DFT results

r²SCAN on r²SCAN+rVV10 geometries run on amorphous SiO₂ with 4.1 OH groups/nm², surface O atom (bonded to Si, and to Al of the adsorbate; 0.4 Å below the adsorbate-free surface's top heavy atom) beside reacted Al(NMe2)3 (turned into C6H20AlN3 (with H2 from the slab, on O)), coverage 0.69 per nm² (remark: one small patch, and a learned potential made the glass; the surface is metastable, as it has a lower form; other products may be lower) finished: atoms-in-molecules (AIM) charge on O in the ground state = -1.62 e, O Bader charge (core-hole state, incl. hole charge) = -0.88 e
r2SCAN meta-GGA run on N on O's site in amorphous In-Ga-Zn oxide (In:Ga:Zn = 3:2:1), at an O site originally bonded to Ga at 1.89 Å, Zn at 1.94 Å, In at 2.18 Å, In at 2.49 Å, Fermi level at the conduction band minimum, against ½N2 and ½O2 (remark: a learned potential made the glass; not checked against measurements, and a related check on crystals missed; a single hole may be bound too weakly; one site in one model) finished: E_f (q = 0) = 4.76 eV
rev-vdW-DF2//r²SCAN+rVV10 run on O2 adsorbed on fluorinated monoclinic HfO2(001), with 7.6 bridging F per nm², coverage 0.95 per nm², intact (remark: not checked against measurements; one of several forms of this termination; the surface is metastable, as it has a lower form) finished: E_slab+ads − E_slab − E_ads,free = -0.19 eV
r2SCAN meta-GGA run on InGaZnO₄ (amorphous, low density, 5.53 g/cm³), O atom (bonded to 2 In, 1 Ga and 1 Zn at 1.84 to 2.38 Å), defect-free, quenched sample 7 (remark: such values missed their lab check; a learned potential made the glass) finished: ¹⁷O quadrupolar coupling constant C_Q = -2.63 MHz, EFG asymmetry parameter η = 0.57